r2SCAN predicts that YSc2 (Cmcm) has a volume of 28 Å³ per atom.